r²SCAN gives Rb2Nb3O5Cl7 (C2/c) a CBM effective mass of 16.00 m0. r²SCAN gives scheelite-type gadolinium vanadate a CBM effective mass of 3.80 m0.